Task: estimate the DFT (LDA) result for NaLi3Cl2I2 in C2 (remark: doubtful: it includes the strain energy of another functional's geometry).
Answer: enthalpy of mixing ΔH_mix from the I-42d end members Li2ClI and Na2ClI -0.155 meV/atom